PBEsol on HSE06 geometries gives an O vacancy with added 2 H (charge +4; 2.3 Å into the amorphous In3GaZn2O8 from the interface; nearest its centre are In at 1.6 Å, O at 2.1 Å and O at 2.1 Å) in a stack of a-Al₂O₃/a-In₃GaZn₂O₈ stack (remark: atoms' shifts narrowly missed their lab check; one small model of the interface; includes a wider rearrangement of the stack; an unsure alignment; the passivant doesn't stay bonded at the defect; the defect has rebonded away from its first site) a defect-induced initial-state Ga 2p CLS of a single atom at 3.8 Å from the centre of the defect of 0.60 eV, a defect-induced initial-state Al 2p CLS of a single atom at 4.1 Å from the centre of the defect of 0.93 eV, a defect-induced initial-state Al 2p CLS of a single atom at 4.3 Å from the centre of the defect of 0.48 eV, a defect-induced initial-state O 1s CLS of a single atom at 4.5 Å from the centre of the defect of 0.66 eV, a defect-induced initial-state In 3d CLS of a single atom at 4.5 Å from the centre of the defect of 0.59 eV and a defect-induced initial-state O 1s CLS of a single atom at 4.7 Å from the centre of the defect of 0.54 eV.
r2SCAN-D4/SMD//B3LYP-D4 with no outer waters predicts that the aqueous conversion of [Ti(C3H2O4)2(OH)(H2O)]⁻ (octahedral, singlet, ligand bound by 4 carboxyl O) to [TiO(C3H2O4)(C3H3O4)]⁻ (square pyramidal, singlet, ligand bound by 4 carboxyl O, protonated at carboxyl O) (balanced by liquid water; ligand, in any protonation state: malonate) (remark: not checked against measurements) has a ΔG⦵ at 25 °C of 31.2 kJ mol⁻¹.
RPBE on r2SCAN geometries predicts that Na diffusion by exchange with a vacancy in tantalum carbide (TaC) [Fm3̄m] (on Ta's site, paired with a vacancy of Ta) (remark: not checked against measurements) has a vacancy–solute binding energy, positive for attraction of -0.18 eV.
HSE06 ΔSCF on r2SCAN+rVV10 geometries predicts that a surface Ga atom (bonded to 3 As, and to Cl of the adsorbate; 0.6 Å below the adsorbate-free surface's top heavy atom) beside intact adsorbed HfCl4 on bare In₀.₅Ga₀.₅As(110) surface (coverage 0.69 per nm²) (remark: its lab check passed, but had no case like this; the alloy is an ordered stand-in) has a ΔBE(Ga 2p3/2) vs. the substrate peak of 0.06 eV.
RPBE//r2SCAN+rVV10 predicts that the reaction Mn* + Cl* + HCOOH(g) → Mn(HCOO)* + HCl(g) at a top Mn atom (originally bonded to 5 Cl) on MnCl₂(101̄4) surface (1.58 nm² cell) (remark: not checked against measurements) has a ligand-uptake reaction energy of 0.45 eV.
G0W0@ωB97X-D3(BJ)//ωB97X-D3(BJ) predicts that gaseous TiCl3(Me-amd) (name: trichloro(N,N'-dimethylacetamidinato)titanium) (remark: not checked against measurements) has a vertical ionization energy from occupied level 7 (counted from the HOMO, degenerate levels as one) of 12.5 eV, a vertical ionization energy from occupied level 8 (counted from the HOMO, degenerate levels as one) of 12.6 eV, a vertical ionization energy from occupied level 9 (counted from the HOMO, degenerate levels as one) of 12.9 eV, a vertical ionization energy from occupied level 10 (counted from the HOMO, degenerate levels as one) of 14.4 eV, a vertical ionization energy from occupied level 11 (counted from the HOMO, degenerate levels as one) of 14.9 eV and a vertical ionization energy from occupied level 12 (counted from the HOMO, degenerate levels as one) of 15.2 eV.
DFT (r2SCAN) gives a Zn atom (bonded to 4 O; 1.87 Å from the defect) at an O vacancy (charge +2; the missing O was bonded to 4 Zn; nearest metals Zn at 1.9 Å, Zn at 2.0 Å, Zn at 2.3 Å, Zn at 2.4 Å and Ga at 2.9 Å) in amorphous Ga-Zn mixed oxide with a molar Ga-to-Zn ratio of 1:5 (remark: not checked against measurements; a learned potential made the glass; without the cell's charged background, about 0.2 eV higher per unit of positive charge; with the core hole its sign may differ) a ΔE_B(Zn 1s, initial state) with respect to the pristine-film Zn average of 0.57 eV and a Zn 1s BE shift (initial state only, same atom, defective minus pristine) of 0.57 eV.
transition-state theory on r2SCAN+rVV10 gives the reaction Si-O + H2S → Si-SH + H-O of one molecule with one Si-O bond in glassy La₂Si₂O₇ (at one 1.61 Å bond picked for a low transition state, with the attacked Si bonded to 4 O, and the leaving O to 1 Si and 2 La at angles of 99° and 109° to the bond) (remark: not checked against measurements; a learned potential made the glass; other bonds change too; the search is unsure in glasses with a metal; includes the molecule's move from another atom, where it may react more easily; the attacked bond doesn't fully break; no tunnelling or back reaction) a log10(k/s⁻¹) at 400 °C, with the molecule already next to the bond of 9.8 and a log10(k/s⁻¹) at 900 °C, with the molecule already next to the bond of 11.2.